{"compound": "C14H18Br2I2N2", "space_group": "P-1, No. 2", "method": "r2SCAN+rVV10", "mean Bader atomic volume of carbon [Å³]": 10.2, "mean Bader atomic volume of hydrogen [Å³]": 6.6, "mean Bader atomic volume of nitrogen [Å³]": 12.8, "mean Bader atomic volume of iodine [Å³]": 39.1, "mean Bader atomic volume of bromine [Å³]": 40.3}
{"compound": "CsMoO11N3", "space_group": "C2, No. 5", "method": "DFT (r2SCAN)", "mean Bader atomic volume of cesium [Å³]": 37.2, "mean Bader atomic volume of molybdenum [Å³]": 9.8, "mean Bader atomic volume of nitrogen [Å³]": 5.9, "mean Bader atomic volume of oxygen [Å³]": 16.2}
{"compound": "Ba5Sn2Bi", "space_group": "I4/mcm", "method": "DFT (r2SCAN)", "mean Bader atomic volume of barium [Å³]": 35.0, "mean Bader atomic volume of tin [Å³]": 52.0, "mean Bader atomic volume of bismuth [Å³]": 65.8}
{"compound": "K2CuSe2O6", "space_group": "C2/m, No. 12", "method": "r2SCAN+U", "mean Bader atomic volume of potassium [Å³]": 18.4, "mean Bader atomic volume of copper [Å³]": 10.1, "mean Bader atomic volume of selenium [Å³]": 14.4, "mean Bader atomic volume of oxygen [Å³]": 15.1}